Calculated properties

Q: What does DLPNO-CCSD(T)/CBS//B3LYP-D4 plus ωB97M-V/SMD solvation give for the aqueous oxidation of the Si-Si bond of SiH2(NH2)-SiH3 (a cluster model of silicon-rich nitride) by H2O2 (1 M etchant, +3 explicit H2O, multi-step oxidation) (remark: this method missed its lab check; the change with temperature is unreliable; probably overstates the barrier, as another protonated group would leave first)?
A: The common logarithm of the transition-state theory (TST) rate per bond per second in 1 molar etchant at 80 °C is 1.0.

Task: estimate the LC-ωPBE-D3(BJ)/SMD//B3LYP-D4 with no outer waters result for the aqueous conversion of [Zn(C2H6O7P2)(H2O)4] (octahedral, singlet, ligand bound by 2 phosphoryl O, protonated at alcohol O and phosphoryl O ×2) to [Zn(C2H6O7P2)(H2O)4] (trigonal bipyramidal, singlet, ligand bound by 1 phosphoryl O, protonated at alcohol O and phosphoryl O ×2) (ligand, in any protonation state: 1-hydroxyethane-1,1-diphosphonate) (remark: not checked against measurements).
Answer: ΔG°(25 °C) 15.5 kJ/mol